Simulation summary

Task: estimate the RPBE//rev-vdW-DF2 result for the reaction Al(CH2CHCH2)(N(CH3)2)2* → Al(CH2CHCH2)(N(CH3)2)* + N(CH3)2* on Al/Co-terminated CoAl(110) (remark: the program warned about an electronic state).
Answer: forward activation barrier from the adsorbed reactant 0.48 eV

Task: estimate the r2SCAN+rVV10//rev-vdW-DF2 result for the reaction Ru(EtCp)* → Ru* + (EtCp)* on Ru(10-11) (remark: the same calculation in rev-vdW-DF2 missed its lab check; an earlier saddle may be higher; only an estimate, as no saddle converged).
Answer: forward activation barrier from the adsorbed reactant 1.24 eV

Q: What does optB88-vdW//rev-vdW-DF2 give for PH3(ads) → PH2(ads) + H(ads) on NiSi(010) (Ni/Si termination, b < a < c) (remark: the same calculation in rev-vdW-DF2 missed its lab check)?
A: The forward activation barrier from the adsorbed reactant is 0.47 eV and the energy of the activated complex relative to the reactant in the gas phase is -0.54 eV.

Q: What does r2SCAN+rVV10//rev-vdW-DF2 give for the reaction N2H4* → 2 NH2* on Rh(211) (remark: the same calculation in rev-vdW-DF2 missed its lab check; the slab's lower magnetic state isn't used)?
A: The forward activation barrier from the adsorbed reactant is 0.46 eV and the energy of the activated complex relative to the reactant in the gas phase is -1.52 eV.

Task: estimate the optB88-vdW//rev-vdW-DF2 result for the reaction CN* → C* + N* on Si-terminated hexagonal MoSi2(10-11) (remark: the same calculation in rev-vdW-DF2 missed its lab check; the surface itself rearranges; a much lower path may exist).
Answer: forward activation barrier from the adsorbed reactant 2.04 eV

Q: What does rev-vdW-DF2 give for the decomposition of surface-bound H2 to 2 surface-bound hydrogen atoms on the Cu(111) facet (remark: this method missed its lab check)?
A: The forward activation barrier from the adsorbed reactant is 0.55 eV and the energy of the activated complex relative to the reactant in the gas phase is 0.51 eV.

Task: estimate the rev-vdW-DF2 result for loss of one H atom from adsorbed Si2H6 to the surface, forming SiH3SiH2* and H*, on Si-terminated Mo3Si(110) (remark: this method missed its lab check; an adsorbate has partly split; the barrier may be too low, as DFT didn't follow the whole path).
Answer: forward activation barrier from the adsorbed reactant 0.33 eV

Task: estimate the RPBE//rev-vdW-DF2 result for the reaction Mo(N(CH3)2)4* → Mo(N(CH3)2)3* + N(CH3)2* on Mo(110) precovered with 24.0 B per nm² (1.75 nm² cell) (remark: the saddle has no imaginary mode on a rigid slab; the surface itself rearranges; the search may have missed a lower arrangement of the layer; the top lies below the separated reactants or products).
Answer: forward activation barrier from the adsorbed reactant -0.07 eV and energy of the activated complex relative to the reactant in the gas phase -1.05 eV

Task: estimate the rev-vdW-DF2 result for SiBr4(a) → SiBr3(a) + Br(a) on the Si-terminated (111) face of TiSi2, Strukturbericht C54 (remark: this method missed its lab check).
Answer: forward activation barrier from the adsorbed reactant 0.35 eV and energy of the activated complex relative to the reactant in the gas phase -0.12 eV

Q: What does RPBE//rev-vdW-DF2 give for the decomposition of surface-bound N2 to 2 surface-bound nitrogen atoms on the Ni(111) facet?
A: The forward activation barrier from the adsorbed reactant is 2.41 eV and the energy of the activated complex relative to the reactant in the gas phase is 2.32 eV.

Task: estimate the r2SCAN+rVV10//rev-vdW-DF2 result for the reaction CH2CCHC(CH2)OH* → CH2CCHC(CH2)O* + H* on Sc/Si-terminated ScSi(010) (axes c < a < b) (remark: the same calculation in rev-vdW-DF2 missed its lab check).
Answer: forward activation barrier from the adsorbed reactant 0.46 eV and energy of the activated complex relative to the reactant in the gas phase -2.75 eV

Q: What does RPBE//rev-vdW-DF2 give for the H-transfer step from adsorbed CH2C to the Ir(111) surface, CH2C* → CHC* + H*?
A: The forward activation barrier from the adsorbed reactant is 1.55 eV.

Task: estimate the rev-vdW-DF2 result for CH3NH2* → CH3NH* + H* on the Al-terminated θ-CuAl2(001) surface (remark: this method missed its lab check).
Answer: forward activation barrier from the adsorbed reactant 0.90 eV and energy of the activated complex relative to the reactant in the gas phase -0.22 eV

Task: estimate the optB88-vdW//rev-vdW-DF2 result for the reaction CH3N* → CH2N* + H* on Si-terminated Mo5Si3(110) (remark: the same calculation in rev-vdW-DF2 missed its lab check).
Answer: forward activation barrier from the adsorbed reactant 1.14 eV

Task: estimate the r2SCAN+rVV10//rev-vdW-DF2 result for the reaction Ta(CH3NCH2)(N(CH3)2)* → Ta(N(CH3)2)* + CH3NCH2* on Al-terminated Al3Ta(110) (remark: the same calculation in rev-vdW-DF2 missed its lab check; a much lower path may exist).
Answer: forward activation barrier from the adsorbed reactant 2.08 eV

Q: What does optB88-vdW//rev-vdW-DF2 give for the reaction Ta(N(CH3)2)* → Ta(CH3NCH2)* + H* on Si-terminated TaSi2(10-12) (remark: the same calculation in rev-vdW-DF2 missed its lab check; the barrier may be too low, as DFT didn't follow the whole path)?
A: The forward activation barrier from the adsorbed reactant is 1.10 eV.